First-principles data

Sn4Ge7Pb [P3m1] by PET-OMat-S (machine-learned potential) → B0 43 GPa